Relaxed structures from a DFT study of Sb on Hf's site in HfZrO4 (Pc)

They can include metastable forms and reference structures, such as a clean host or a free molecule. Learned potentials proposed many of the starting structures, and made any amorphous part.

A periodic cell (Hf23O96SbZr24, charge -5), relaxed in HSE06:
144
Lattice="-5.2731 -10.1022 5.0861 -5.25 5.0511 -10.1482 5.2808 -5.0511 -10.1641" pbc="T T T"
Zr -0.136 -1.156 -17.801
O -1.421 -4.893 -16.472
O -1.39 0.189 -16.46
O -0.702 -2.204 -15.92
Hf 0.223 -3.88 -15.201
Hf -2.412 -1.151 -15.218
Hf -2.514 -6.326 -15.058
Sb -4.687 -8.197 -14.841
O -3.8 -0.156 -13.951
O -1.155 0.22 -13.976
O -3.764 -5.082 -13.917
O -1.145 -4.857 -13.927
O -4.53 -2.818 -13.387
O 0.749 -2.833 -13.389
O -1.905 -2.144 -13.41
O -1.92 -7.143 -13.193
Zr -2.834 -8.951 -12.686
Zr -5.384 -6.274 -12.668
Zr -0.088 -6.198 -12.651
Zr -2.739 -3.827 -12.65
Zr -0.123 -1.14 -12.72
Zr -2.781 1.218 -12.674
O -4.765 -8.24 -12.525
Zr 2.603 -3.679 -12.524
O 3.705 -5.078 -11.558
O -1.342 -9.906 -11.459
O -4.005 -5.26 -11.392
O 1.178 -5.17 -11.373
O -1.405 -4.845 -11.382
O -4.03 -0.2 -11.405
O -1.394 0.199 -11.434
O -4.005 -10.371 -11.343
O -5.954 -2.205 -10.912
O -0.744 -2.183 -10.901
O -0.637 -7.189 -10.78
O -3.348 -2.865 -10.837
O -3.321 2.131 -10.816
O -5.951 -7.122 -10.674
O 1.813 -2.834 -10.741
O -3.177 -8.009 -10.627
Hf -2.427 -11.274 -10.228
Hf -5.033 -8.882 -10.234
Hf 0.21 -8.93 -10.155
Hf -2.444 -1.159 -10.161
Hf -2.422 -6.24 -10.122
Hf 2.818 -6.212 -10.132
Hf -5.089 -3.888 -10.147
Hf 0.127 -3.87 -10.128
Hf -5.083 1.163 -10.111
O -3.796 -10.296 -8.872
O -1.157 -9.957 -8.897
O 1.355 -5.267 -8.881
O -3.832 -5.234 -8.877
O -6.46 -4.877 -8.901
O -1.235 -4.869 -8.853
O -3.816 -0.227 -8.863
O -6.433 0.116 -8.873
O -1.179 0.15 -8.923
O 3.889 -4.966 -8.803
O -1.866 -12.416 -8.688
O -7.102 -2.253 -8.457
O 3.358 -7.333 -8.371
O -1.926 -2.201 -8.374
O -4.571 -7.937 -8.293
O 0.699 -7.921 -8.343
O -7.235 -7.19 -8.288
O -1.921 -7.202 -8.262
O -4.562 -2.89 -8.31
O 0.67 -2.912 -8.29
O -4.605 2.087 -8.299
Zr -8.099 -3.882 -7.667
Zr -0.085 -11.356 -7.64
Zr -2.773 -8.934 -7.63
Zr 2.491 -8.94 -7.564
Zr -5.429 -6.241 -7.625
Zr -0.139 -6.236 -7.61
Zr -2.797 -3.864 -7.602
Zr 2.492 -3.914 -7.641
Zr -5.458 -1.197 -7.563
Zr -0.16 -1.202 -7.639
Zr -2.805 1.204 -7.628
O -9.117 -5.378 -6.466
O -1.232 -12.4 -6.387
O 1.104 -10.14 -6.362
O -6.639 -4.781 -6.355
O -8.78 -2.412 -6.394
O -1.439 0.153 -6.38
O -4.032 -10.281 -6.347
O -1.419 -9.85 -6.308
O -4.033 -5.245 -6.342
O 1.227 -5.214 -6.333
O -1.411 -4.844 -6.324
O -4.068 -0.214 -6.3
O -3.365 2.177 -5.859
O -3.342 -7.903 -5.801
O 1.912 -7.85 -5.793
O -5.985 -7.218 -5.819
O -0.696 -7.192 -5.77
O 1.936 -2.867 -5.754
O -3.367 -2.844 -5.801
O -0.716 -2.194 -5.823
O -6.053 -2.209 -5.713
Hf -2.385 -11.277 -5.057
Hf -5.087 -8.91 -5.097
Hf 0.166 -8.885 -5.061
Hf -7.763 -6.175 -5.097
Hf -2.447 -6.222 -5.086
Hf -5.09 -3.88 -5.085
Hf 0.187 -3.842 -5.065
Hf -2.456 -1.147 -5.027
O -1.116 0.121 -3.864
O -3.85 -10.29 -3.849
O -1.21 -9.901 -3.812
O -3.82 -5.213 -3.824
O -6.465 -4.888 -3.842
O -1.19 -4.876 -3.811
O -3.781 -0.142 -3.764
O -9.04 -5.548 -3.615
O -4.528 -7.916 -3.333
O -7.133 -7.316 -3.327
O -1.919 -7.23 -3.296
O -4.584 -2.865 -3.261
O -1.924 -2.24 -3.314
O -2.002 -12.238 -3.176
O 0.687 -2.869 -3.245
Zr -2.785 -8.934 -2.583
Zr -5.425 -6.238 -2.583
Zr -0.156 -6.217 -2.539
Zr -2.791 -3.859 -2.529
Zr -0.148 -1.138 -2.467
O -4.053 -10.295 -1.324
O -1.406 -9.901 -1.289
O -4.046 -5.253 -1.274
O -1.426 -4.881 -1.256
O -6 -7.276 -0.89
O -3.341 -7.916 -0.831
O -3.362 -2.854 -0.756
O -0.711 -2.232 -0.695
Hf -5.13 -8.938 -0.08
Hf -2.465 -11.265 -0.01
Hf -2.457 -6.268 -0.008
O -3.842 -10.241 1.181
O -3.769 -5.195 1.245
O -4.532 -7.856 1.534

A periodic cell (Hf23O96SbZr24, charge -4, net moment 1 μB), relaxed in HSE06:
144
Lattice="-5.2731 -10.1022 5.0861 -5.25 5.0511 -10.1482 5.2808 -5.0511 -10.1641" pbc="T T T"
Zr -0.148 -1.191 -17.765
O -1.4 -4.873 -16.5
O -1.315 0.238 -16.497
O -0.701 -2.178 -15.956
O -3.297 -2.931 -15.87
Hf 0.181 -3.876 -15.253
Hf -2.451 -6.218 -15.231
Hf -2.476 -1.128 -15.241
O -1.207 -4.875 -13.983
O -1.172 0.172 -14
O -3.824 -5.26 -13.946
O -3.769 -0.288 -13.867
O 0.707 -2.867 -13.457
O -4.537 -7.949 -13.397
O -1.919 -7.241 -13.434
O -4.565 -2.896 -13.383
O -1.892 -2.204 -13.41
Zr -2.771 -8.938 -12.679
Zr -5.396 -6.251 -12.678
Zr -0.147 -6.239 -12.716
Zr -2.788 -3.853 -12.699
Zr 2.444 -3.844 -12.706
Zr -0.156 -1.172 -12.722
Zr -2.845 1.16 -12.69
O 1.227 -5.231 -11.457
O -1.389 0.193 -11.461
O -4 -10.305 -11.419
O -1.378 -9.938 -11.398
O -4.016 -5.234 -11.406
O -1.397 -4.873 -11.439
O 3.864 -4.844 -11.406
O -4.027 -0.236 -11.372
O -3.306 -7.915 -10.879
O -0.689 -7.241 -10.89
O -3.318 -2.872 -10.874
O 1.927 -2.845 -10.907
O -5.972 -2.187 -10.871
O -0.705 -2.173 -10.91
O -5.883 -7.186 -10.825
O -3.213 2.088 -10.632
Hf -5.061 -8.928 -10.162
Hf 2.812 -6.224 -10.158
Hf -5.054 -3.857 -10.153
Hf 0.188 -3.878 -10.187
Hf -2.457 -1.151 -10.198
Hf -5.056 1.211 -10.175
Hf -2.418 -11.308 -10.138
Hf 0.198 -8.911 -10.131
Hf -2.427 -6.213 -10.136
O 1.419 -5.207 -8.955
O -3.818 -10.261 -8.911
O -1.173 -9.919 -8.887
O -3.779 -5.214 -8.869
O -6.38 -4.858 -8.858
O -1.158 -4.856 -8.905
O 4.06 -4.87 -8.883
O -3.826 -0.195 -8.873
O -6.443 0.202 -8.873
O -1.212 0.223 -8.94
O 0.779 -2.818 -8.49
O -1.907 -7.271 -8.393
O -4.554 -2.841 -8.354
O -1.914 -2.159 -8.438
O -1.98 -12.173 -8.264
O -4.56 -7.92 -8.336
O 0.692 -7.932 -8.301
O -7.228 -7.232 -8.337
O 3.301 -7.202 -8.291
O -7.186 -2.158 -8.345
O -4.576 2.151 -8.268
Zr -0.142 -1.186 -7.753
Zr -0.15 -11.297 -7.614
Zr -2.768 -8.925 -7.625
Zr 2.474 -8.902 -7.599
Zr -5.408 -6.23 -7.604
Zr -0.138 -6.204 -7.561
Zr 2.475 -3.893 -7.609
Zr -8.015 -3.824 -7.562
Zr -2.775 -3.799 -7.571
Zr -5.4 -1.151 -7.615
Zr -2.793 1.159 -7.608
O 1.421 -5.423 -6.478
O -1.603 -5.077 -6.454
O -4.045 -10.285 -6.369
O -4.067 -0.151 -6.351
O -1.414 0.066 -6.389
O 1.22 -10.301 -6.332
O -1.412 -9.911 -6.327
O -9.298 -5.253 -6.313
O -4.126 -5.192 -6.328
O -6.699 -4.871 -6.312
O 2.09 -2.751 -5.948
O -0.696 -12.297 -5.794
O -3.361 -7.909 -5.835
O -0.7 -7.258 -5.767
O -5.969 -7.221 -5.782
O -8.632 -2.862 -5.756
O -3.415 -2.815 -5.783
O -6.027 -2.201 -5.817
O -3.335 2.171 -5.767
Sb -0.261 -3.228 -5.479
Hf 0.163 -14.006 -5.076
Hf -2.43 -11.299 -5.075
Hf -5.082 -8.919 -5.114
Hf 0.178 -8.921 -5.051
Hf -5.126 -3.876 -5.061
Hf -7.727 -6.241 -5.035
Hf -2.491 -6.237 -5.034
Hf -2.366 -1.182 -4.955
O -0.248 -1.351 -4.625
O -3.817 -10.258 -3.859
O -1.188 -9.95 -3.802
O -3.939 -5.276 -3.807
O -9.119 -5.246 -3.79
O -6.508 -4.876 -3.78
O -3.903 -0.213 -3.826
O -1.38 0.468 -3.763
O -1.418 -4.953 -3.71
O -1.873 -12.302 -3.307
O -4.574 -7.933 -3.288
O -1.913 -7.315 -3.287
O -7.207 -7.206 -3.18
O -4.598 -2.907 -3.243
O -2.075 -2.077 -3.008
Zr -0.163 -6.155 -2.6
O 0.642 -2.963 -2.613
Zr -2.794 -8.931 -2.522
Zr -5.433 -6.271 -2.5
Zr -2.81 -3.91 -2.528
Zr -0.195 -1.191 -2.52
O -4.035 -10.293 -1.323
O -1.394 -9.903 -1.258
O -4.039 -5.24 -1.249
O -1.399 -4.843 -1.224
O -3.37 -7.911 -0.728
O -5.985 -7.312 -0.682
O -3.35 -2.886 -0.638
O -0.705 -2.108 -0.521
Hf -2.426 -11.258 0.006
Hf -5.098 -9.076 0.045
Hf -2.446 -6.237 0
O -3.696 -10.152 1.293
O -3.827 -5.226 1.28
O -4.581 -7.912 1.839

A periodic cell (Hf23O96SbZr24, charge -1), relaxed in HSE06:
144
Lattice="-5.2731 -10.1022 5.0861 -5.25 5.0511 -10.1482 5.2808 -5.0511 -10.1641" pbc="T T T"
Zr -0.142 -1.177 -17.77
O -1.381 -4.86 -16.49
O -1.388 0.197 -16.454
O -0.701 -2.189 -15.947
Hf -2.415 -6.207 -15.217
Hf 0.199 -3.874 -15.237
Hf -2.435 -1.172 -15.216
O -3.823 -5.227 -13.959
O -1.185 -4.866 -13.958
O -3.808 -0.173 -13.951
O -1.179 0.177 -13.945
O -4.519 -7.887 -13.364
O -1.914 -7.241 -13.422
O -4.553 -2.871 -13.416
O 0.703 -2.872 -13.433
O -1.924 -2.179 -13.413
Zr -2.753 -8.944 -12.664
Zr -5.438 -6.198 -12.667
Zr -0.152 -6.245 -12.686
Zr -2.783 -3.864 -12.68
Zr 2.469 -3.892 -12.699
Zr -0.143 -1.186 -12.69
Zr -2.776 1.195 -12.663
O 3.692 -5.054 -11.543
O -4.039 -10.287 -11.386
O -1.399 -9.93 -11.407
O -4.052 -5.229 -11.405
O 1.15 -5.213 -11.413
O -1.439 -4.879 -11.413
O -4.037 -0.202 -11.407
O -1.394 0.175 -11.414
O -3.339 -7.921 -10.853
O -0.722 -7.256 -10.876
O -5.971 -7.235 -10.871
O -3.345 -2.861 -10.868
O 1.951 -2.865 -10.874
O -5.975 -2.202 -10.874
O -0.71 -2.197 -10.887
O -3.298 2.116 -10.801
Hf 0.192 -8.929 -10.155
Hf -2.446 -1.174 -10.15
Hf -2.448 -11.288 -10.132
Hf -5.085 -8.925 -10.139
Hf -2.455 -6.234 -10.146
Hf 2.8 -6.241 -10.137
Hf -5.08 -3.871 -10.134
Hf 0.171 -3.873 -10.148
Hf -5.071 1.169 -10.125
O -3.826 -10.282 -8.87
O -1.195 -9.918 -8.891
O 1.392 -5.251 -8.888
O -3.826 -5.232 -8.88
O -6.456 -4.884 -8.875
O -1.204 -4.869 -8.885
O -3.819 -0.201 -8.872
O -6.449 0.152 -8.871
O -1.189 0.171 -8.893
O 3.952 -4.934 -8.805
O 3.358 -7.291 -8.354
O 0.721 -2.868 -8.355
O -1.916 -2.189 -8.355
O -1.923 -12.282 -8.318
O -4.559 -7.916 -8.335
O 0.707 -7.927 -8.349
O -7.185 -7.235 -8.338
O -1.923 -7.222 -8.334
O -4.55 -2.881 -8.336
O -7.172 -2.202 -8.339
O -4.56 2.161 -8.309
Zr -0.147 -11.27 -7.623
Zr -2.788 -8.908 -7.61
Zr 2.485 -8.929 -7.609
Zr -5.406 -6.228 -7.597
Zr -0.148 -6.232 -7.61
Zr -8.042 -3.915 -7.603
Zr -2.774 -3.871 -7.606
Zr 2.481 -3.887 -7.624
Zr -5.409 -1.197 -7.593
Zr -0.147 -1.185 -7.617
Zr -2.783 1.184 -7.611
O -9.104 -5.438 -6.449
O -4.045 -10.282 -6.331
O 1.237 -10.271 -6.346
O -1.419 -9.852 -6.345
O -4.014 -5.243 -6.332
O 1.23 -5.231 -6.337
O -1.396 -4.861 -6.336
O -6.603 -4.829 -6.319
O -4.034 -0.183 -6.331
O -1.402 0.182 -6.349
O -0.683 -12.093 -5.757
O -3.354 -7.904 -5.792
O 1.916 -7.903 -5.799
O -5.979 -7.243 -5.805
O -0.706 -7.229 -5.788
O -3.343 -2.858 -5.809
O 1.916 -2.858 -5.795
O -8.547 -2.844 -5.798
O -5.951 -2.164 -5.765
O -0.709 -2.196 -5.819
O -3.341 2.184 -5.779
Hf -2.47 -11.252 -5.075
Hf -5.091 -8.921 -5.068
Hf 0.178 -8.925 -5.082
Hf -7.713 -6.222 -5.073
Hf -2.444 -6.226 -5.071
Hf -5.071 -3.874 -5.066
Hf 0.187 -3.864 -5.061
Hf -2.44 -1.18 -5.072
Sb 0.208 -13.803 -5.018
O -3.838 -10.27 -3.805
O -1.216 -9.895 -3.8
O -3.819 -5.226 -3.805
O -6.444 -4.882 -3.793
O -1.186 -4.885 -3.808
O -3.838 -0.199 -3.805
O -1.196 0.178 -3.831
O -9.041 -5.281 -3.728
O -1.923 -12.281 -3.272
O -4.559 -7.918 -3.267
O -1.936 -7.224 -3.258
O -4.561 -2.875 -3.251
O -1.912 -2.228 -3.317
O -7.17 -7.254 -3.237
O 0.707 -2.872 -3.25
Zr -2.798 -8.907 -2.528
Zr -5.421 -6.243 -2.517
Zr -0.156 -6.235 -2.532
Zr -2.782 -3.869 -2.531
Zr -0.161 -1.173 -2.494
O -4.052 -10.282 -1.277
O -1.427 -9.915 -1.253
O -4.05 -5.239 -1.253
O -1.418 -4.876 -1.255
O -3.361 -7.905 -0.72
O -5.986 -7.236 -0.692
O -3.366 -2.862 -0.73
O -0.704 -2.212 -0.698
Hf -2.467 -11.287 0.009
Hf -5.094 -8.933 0.011
Hf -2.452 -6.237 0.017
O -3.843 -10.256 1.219
O -3.837 -5.233 1.271
O -4.574 -7.927 1.846

A periodic cell (Hf23O96SbZr24, net moment 1 μB), relaxed in HSE06:
144
Lattice="-5.2731 -10.1022 5.0861 -5.25 5.0511 -10.1482 5.2808 -5.0511 -10.1641" pbc="T T T"
Zr -0.133 -1.189 -17.76
O -1.385 -4.856 -16.489
O -1.392 0.187 -16.494
O -0.699 -2.189 -15.956
Hf -2.419 -6.2 -15.214
Hf 0.2 -3.872 -15.231
Hf -2.438 -1.17 -15.226
Sb -4.999 -8.828 -15.123
O -3.82 -5.227 -13.953
O -1.185 -4.872 -13.962
O -3.811 -0.176 -13.957
O -1.179 0.178 -13.966
O -4.538 -7.9 -13.391
O -1.918 -7.232 -13.418
O -4.552 -2.87 -13.42
O 0.711 -2.867 -13.434
O -1.92 -2.18 -13.424
Zr -5.43 -6.192 -12.66
Zr -0.144 -6.24 -12.684
Zr -2.778 -3.858 -12.676
Zr 2.482 -3.883 -12.695
Zr -0.143 -1.184 -12.693
Zr -2.778 1.19 -12.679
Zr -2.728 -8.922 -12.65
O 3.751 -4.988 -11.508
O -4.028 -10.286 -11.407
O -1.394 -9.929 -11.4
O -4.046 -5.225 -11.401
O 1.179 -5.224 -11.412
O -1.424 -4.874 -11.411
O -4.035 -0.189 -11.411
O -1.397 0.181 -11.42
O -3.342 -7.908 -10.874
O -0.722 -7.259 -10.885
O -5.973 -7.24 -10.868
O -3.346 -2.853 -10.874
O 1.936 -2.863 -10.878
O -5.976 -2.195 -10.867
O -0.712 -2.195 -10.889
O -3.321 2.163 -10.847
Hf 0.193 -8.927 -10.15
Hf 2.807 -6.234 -10.161
Hf -2.445 -1.171 -10.151
Hf -2.442 -11.292 -10.133
Hf -5.076 -8.926 -10.144
Hf -2.447 -6.227 -10.142
Hf -5.077 -3.865 -10.132
Hf 0.179 -3.87 -10.149
Hf -5.074 1.172 -10.14
O -3.818 -10.278 -8.878
O -1.183 -9.926 -8.881
O -3.819 -5.226 -8.876
O 1.439 -5.229 -8.886
O -6.455 -4.876 -8.874
O -1.187 -4.877 -8.883
O 4.061 -4.866 -8.892
O -3.821 -0.183 -8.877
O -6.454 0.175 -8.872
O -1.191 0.179 -8.892
O 0.719 -7.918 -8.354
O 0.717 -2.863 -8.354
O -1.918 -2.186 -8.356
O -1.913 -12.287 -8.328
O -4.549 -7.92 -8.342
O -7.184 -7.23 -8.333
O -1.917 -7.235 -8.343
O 3.35 -7.228 -8.344
O -4.553 -2.871 -8.335
O -7.186 -2.188 -8.327
O -4.553 2.184 -8.334
Zr -0.137 -11.284 -7.619
Zr -2.777 -8.919 -7.602
Zr 2.488 -8.912 -7.612
Zr -5.405 -6.235 -7.601
Zr -0.145 -6.234 -7.607
Zr -8.043 -3.898 -7.607
Zr -2.776 -3.865 -7.601
Zr 2.479 -3.863 -7.615
Zr -5.414 -1.187 -7.596
Zr -0.152 -1.182 -7.614
Zr -2.78 1.185 -7.61
O -9.226 -5.312 -6.367
O -4.043 -10.288 -6.333
O 1.237 -10.286 -6.34
O -1.407 -9.93 -6.334
O -4.03 -5.24 -6.33
O 1.223 -5.229 -6.337
O -6.643 -4.855 -6.325
O -1.405 -4.871 -6.335
O -4.04 -0.18 -6.333
O -1.407 0.182 -6.348
O -3.348 -7.914 -5.796
O 1.915 -7.906 -5.804
O -0.717 -7.251 -5.804
O -5.978 -7.243 -5.798
O -8.59 -2.871 -5.753
O -3.354 -2.856 -5.806
O 1.915 -2.858 -5.801
O -5.983 -2.183 -5.781
O -0.718 -2.199 -5.819
O -3.346 2.189 -5.79
O -0.689 -12.241 -5.75
Hf -2.469 -11.278 -5.06
Hf -5.087 -8.928 -5.072
Hf 0.181 -8.927 -5.075
Hf -7.707 -6.229 -5.074
Hf -2.449 -6.23 -5.07
Hf -5.079 -3.874 -5.066
Hf 0.179 -3.868 -5.064
Hf -2.447 -1.178 -5.073
O -3.835 -10.275 -3.805
O -1.208 -9.906 -3.8
O -9.071 -5.204 -3.783
O -3.823 -5.228 -3.804
O -6.448 -4.877 -3.791
O -1.19 -4.885 -3.808
O -3.834 -0.188 -3.804
O -1.194 0.174 -3.829
O -1.928 -12.271 -3.253
O -4.564 -7.921 -3.267
O -1.933 -7.23 -3.262
O -4.565 -2.872 -3.26
O 0.705 -2.869 -3.262
O -1.921 -2.211 -3.302
O -7.195 -7.228 -3.249
Zr -2.797 -8.909 -2.527
Zr -5.416 -6.243 -2.52
Zr -0.156 -6.236 -2.53
Zr -2.785 -3.869 -2.532
Zr -0.169 -1.176 -2.511
O -4.052 -10.284 -1.263
O -1.423 -9.915 -1.253
O -4.049 -5.237 -1.25
O -1.418 -4.874 -1.257
O -3.359 -7.906 -0.719
O -5.988 -7.246 -0.706
O -3.365 -2.857 -0.731
O -0.721 -2.211 -0.713
Hf -2.463 -11.285 0.011
Hf -5.092 -8.932 0.011
Hf -2.457 -6.231 0.014
O -3.836 -10.271 1.253
O -3.836 -5.23 1.279
O -4.564 -7.926 1.832

A periodic cell (Hf23O96SbZr24, charge +1), relaxed in HSE06:
144
Lattice="-5.2731 -10.1022 5.0861 -5.25 5.0511 -10.1482 5.2808 -5.0511 -10.1641" pbc="T T T"
Zr -0.111 -1.196 -17.762
O -1.391 0.181 -16.551
O -1.384 -4.852 -16.492
O -0.697 -2.188 -15.977
Hf -2.414 -6.183 -15.209
Hf 0.199 -3.867 -15.229
Hf -2.438 -1.169 -15.244
Sb -4.933 -8.865 -15.098
O -1.18 -4.872 -13.962
O -3.811 -0.184 -13.964
O -1.18 0.176 -13.995
O -3.811 -5.226 -13.944
O -4.537 -7.902 -13.412
O -1.911 -7.231 -13.427
O -4.55 -2.872 -13.426
O 0.714 -2.855 -13.449
O -1.917 -2.181 -13.444
Zr -0.141 -6.238 -12.682
Zr 2.482 -3.877 -12.693
Zr -2.774 -3.848 -12.671
Zr -0.146 -1.182 -12.701
Zr -2.785 1.187 -12.701
Zr -2.694 -8.902 -12.624
Zr -5.418 -6.192 -12.644
O 3.715 -5.003 -11.526
O -4.019 -10.283 -11.418
O -1.387 -9.94 -11.386
O -4.047 -5.221 -11.392
O 1.161 -5.226 -11.406
O -1.429 -4.874 -11.407
O -4.034 -0.167 -11.414
O -1.406 0.191 -11.429
O -3.351 -7.893 -10.889
O -0.737 -7.275 -10.902
O -5.981 -7.246 -10.866
O 1.916 -2.861 -10.888
O -3.356 -2.84 -10.884
O -5.979 -2.192 -10.863
O -0.722 -2.197 -10.904
O -3.362 2.242 -10.913
Hf 2.793 -6.239 -10.182
Hf -2.444 -1.17 -10.156
Hf -5.082 1.176 -10.156
Hf -2.439 -11.301 -10.128
Hf -5.068 -8.924 -10.148
Hf 0.191 -8.927 -10.147
Hf -2.445 -6.223 -10.132
Hf -5.079 -3.863 -10.126
Hf 0.172 -3.867 -10.148
O 4.195 -4.832 -9.029
O -3.809 -10.274 -8.882
O -1.17 -9.932 -8.865
O -3.815 -5.223 -8.866
O 1.485 -5.201 -8.884
O -6.456 -4.868 -8.862
O -1.173 -4.889 -8.878
O -3.821 -0.171 -8.883
O -6.454 0.191 -8.874
O -1.189 0.176 -8.894
O 0.739 -7.902 -8.371
O -1.91 -7.254 -8.352
O 0.714 -2.853 -8.358
O -1.92 -2.191 -8.364
O -4.528 2.21 -8.372
O -1.9 -12.294 -8.334
O -4.539 -7.923 -8.343
O -7.174 -7.241 -8.341
O 3.362 -7.185 -8.347
O -4.555 -2.862 -8.338
O -7.194 -2.18 -8.326
Zr -0.122 -11.294 -7.625
Zr -2.767 -8.934 -7.591
Zr 2.494 -8.894 -7.616
Zr -5.411 -6.246 -7.599
Zr -0.146 -6.242 -7.602
Zr -8.045 -3.863 -7.601
Zr -2.782 -3.861 -7.591
Zr 2.467 -3.836 -7.599
Zr -5.415 -1.181 -7.601
Zr -0.158 -1.184 -7.607
Zr -2.778 1.171 -7.606
O -1.412 0.176 -6.351
O -4.045 -10.298 -6.333
O 1.235 -10.299 -6.333
O -1.398 -10.026 -6.318
O -4.063 -5.236 -6.322
O 1.212 -5.23 -6.336
O -9.462 -5.109 -6.276
O -6.727 -4.898 -6.316
O -1.423 -4.889 -6.332
O -4.045 -0.179 -6.337
O -0.688 -12.455 -5.761
O -3.342 -7.928 -5.799
O 1.913 -7.908 -5.815
O -5.972 -7.253 -5.783
O -0.73 -7.286 -5.825
O -3.367 -2.855 -5.806
O 1.908 -2.857 -5.807
O -6.008 -2.205 -5.806
O -0.733 -2.21 -5.829
O -3.351 2.194 -5.808
O -8.616 -2.864 -5.718
Hf -5.079 -8.943 -5.073
Hf 0.184 -8.936 -5.065
Hf -2.456 -6.241 -5.066
Hf -5.09 -3.871 -5.056
Hf 0.166 -3.874 -5.064
Hf -2.456 -1.178 -5.078
Hf -2.472 -11.314 -5.039
Hf -7.683 -6.266 -5.031
O -3.824 -10.291 -3.802
O -1.194 -9.927 -3.795
O -3.816 -5.236 -3.797
O -9.047 -5.149 -3.808
O -6.427 -4.885 -3.772
O -1.19 -4.895 -3.807
O -3.832 -0.182 -3.805
O -1.192 0.169 -3.839
O -4.557 -7.932 -3.268
O -7.187 -7.233 -3.254
O -1.925 -7.244 -3.268
O -4.561 -2.869 -3.273
O 0.699 -2.87 -3.283
O -1.926 -2.211 -3.312
O -1.919 -12.279 -3.248
Zr -2.79 -8.916 -2.523
Zr -5.394 -6.253 -2.51
Zr -0.153 -6.242 -2.527
Zr -2.785 -3.875 -2.535
Zr -0.208 -1.189 -2.525
O -1.422 -4.88 -1.26
O -4.052 -10.291 -1.238
O -1.422 -9.92 -1.245
O -4.046 -5.238 -1.244
O -3.356 -7.907 -0.725
O -5.987 -7.261 -0.711
O -3.378 -2.855 -0.746
O -0.75 -2.23 -0.742
Hf -2.464 -11.283 0.025
Hf -5.09 -8.933 0.017
Hf -2.462 -6.229 0.009
O -3.827 -10.293 1.32
O -3.833 -5.225 1.288
O -4.548 -7.915 1.807
